Simulation summary

| Crystal | System | Method | Remark | Maximum displacement of the host atoms [Å] | Energy cost of distorting the host lattice [eV] |
|---|---|---|---|---|---|
| subsurface interstitial B under the Si-terminated C49-TiSi2(021) surface | axes a < c < b, 1.2 B atoms/nm², most stable site up to 2.37 Å deep | rev-vdW-DF2 | the real surface would probably be partly covered by its own adatoms; metastable, as a structure with a displaced host atom lies lower | 0.55 | 1.01 |
| atomic O adsorbed on stepped Rh(211) | 1.4 × 10¹⁴ O atoms/cm², lowest-energy position | rev-vdW-DF2 | - | 0.12 | 0.16 |